Calculated properties

InAlN2 in P3m1, (0001)-plane biaxial strain: -3%
functional: DFT (PBE)
perpendicular strain ε_⊥ along the (0001) normal: 1.846 %

Mg3Au in P6_3/mmc, (0001)-plane biaxial strain: -0.8%
functional: DFT (PBE)
perpendicular strain ε_⊥ along the (0001) normal: 0.366 %

CdHgSTe in P3m1, (0001)-plane biaxial strain: -1.5%
functional: DFT (PBEsol)
perpendicular strain ε_⊥ along the (0001) normal: 1.232 %

CrFeCo4Ge2 in R-3m, +1% biaxial strain in the (0001) plane
functional: DFT (PBEsol)
perpendicular strain ε_⊥ along the (0001) normal: -0.582 %

Cu2InGaO4 in P-3m1, (0001)-plane biaxial strain: +1.2%
functional: DFT (PBE)
perpendicular strain ε_⊥ along the (0001) normal: -0.620 %

WZrS4 in P-6m2, -1.5% biaxial strain in the (0001) plane
functional: PBE+D3(BJ)
perpendicular strain ε_⊥ along the (0001) normal: 0.419 %

Sn6SiO8 in P6_3mc, (0001)-plane biaxial strain: -0.8%
functional: DFT (PBEsol)
perpendicular strain ε_⊥ along the (0001) normal: 0.441 %

Ge4SnSiN8 in R3m, +0.5% biaxial strain in the (0001) plane
functional: DFT (PBEsol)
perpendicular strain ε_⊥ along the (0001) normal: -0.188 %

Hf6O in P-31c, (0001)-plane biaxial strain: +1%
functional: DFT (r2SCAN)
perpendicular strain ε_⊥ along the (0001) normal: -0.549 %

Li4TaBiV2O12 in R3, (0001)-plane biaxial strain: +2.4%
functional: DFT (PBEsol)
perpendicular strain ε_⊥ along the (0001) normal: -1.219 %

LiCa3MgB3N6 in R-3m, (0001)-plane biaxial strain: +1.2%
functional: DFT (r2SCAN)
perpendicular strain ε_⊥ along the (0001) normal: -0.721 %

GaAl6N7 in R3m, (0001)-plane biaxial strain: +1.5%
functional: DFT (PBEsol)
perpendicular strain ε_⊥ along the (0001) normal: -0.563 %

Li8HfO6 in R-3, (0001)-plane biaxial strain: +1.6%
functional: DFT (PBEsol)
perpendicular strain ε_⊥ along the (0001) normal: -0.933 %

Ti4C3N in R-3m, (0001)-plane biaxial strain: +2.4%
functional: DFT (PBEsol)
perpendicular strain ε_⊥ along the (0001) normal: -1.196 %

Ge3Si in P3m1, (0001)-plane biaxial strain: -0.75%
functional: DFT (PBEsol)
perpendicular strain ε_⊥ along the (0001) normal: 0.274 %

Sn4Si4C5Ge3 in P3m1, (0001)-plane biaxial strain: +2.4%
functional: rev-vdW-DF2
perpendicular strain ε_⊥ along the (0001) normal: -0.403 %

PbSi5N8 in R-3m, (0001)-plane biaxial strain: +1.5%
functional: DFT (PBE)
perpendicular strain ε_⊥ along the (0001) normal: -0.557 %

Pb2SeTe in R-3m, (0001)-plane biaxial strain: -1%
functional: DFT (PBEsol)
perpendicular strain ε_⊥ along the (0001) normal: 1.068 %

Cd7S5Se2 in R3m, (0001)-plane biaxial strain: -3%
functional: DFT (PBE)
perpendicular strain ε_⊥ along the (0001) normal: 2.542 %

Ru3Co in P-6m2, +1% biaxial strain in the (0001) plane
functional: DFT (PBEsol)
remark: doubtful
perpendicular strain ε_⊥ along the (0001) normal: -0.590 %

RhCo in P-6m2, (0001)-plane biaxial strain: +3%
functional: DFT (PBEsol)
perpendicular strain ε_⊥ along the (0001) normal: -1.815 %

Mg5Zn3O8 in R3m, (0001)-plane biaxial strain: -1.5%
functional: DFT (PBEsol)
perpendicular strain ε_⊥ along the (0001) normal: 0.819 %

InGaAsSb in P3m1, (0001)-plane biaxial strain: -1.2%
functional: DFT (PBE)
perpendicular strain ε_⊥ along the (0001) normal: 0.560 %

Ga8P7As in R3, (0001)-plane biaxial strain: +1%
functional: DFT (PBEsol)
perpendicular strain ε_⊥ along the (0001) normal: -0.514 %

Si2CGe in P3m1, (0001)-plane biaxial strain: +3%
functional: DFT (PBEsol)
perpendicular strain ε_⊥ along the (0001) normal: -1.024 %

In3Al3N5P in P3m1, (0001)-plane biaxial strain: +0.75%
functional: DFT (r2SCAN)
perpendicular strain ε_⊥ along the (0001) normal: -0.457 %

Y3CdAlS7 in P6_3, (0001)-plane biaxial strain: -0.75%
functional: DFT (PBEsol)
perpendicular strain ε_⊥ along the (0001) normal: 0.729 %

GeS in R3m, (0001)-plane biaxial strain: +0.75%
functional: DFT (LDA)
perpendicular strain ε_⊥ along the (0001) normal: -0.816 %

WMoRu6 in P-6m2, +2% biaxial strain in the (0001) plane
functional: DFT (PBEsol)
perpendicular strain ε_⊥ along the (0001) normal: -1.289 %

GeC in P3m1, (0001)-plane biaxial strain: -3%
functional: DFT (r2SCAN)
perpendicular strain ε_⊥ along the (0001) normal: 0.686 %

Pb5SSe2Te2 in R3m, +2.4% biaxial strain in the (0001) plane
functional: DFT (PBEsol)
perpendicular strain ε_⊥ along the (0001) normal: -2.668 %

Li2TaNbO6 in R-3, (0001)-plane biaxial strain: +2%
functional: DFT (PBEsol)
perpendicular strain ε_⊥ along the (0001) normal: -1.417 %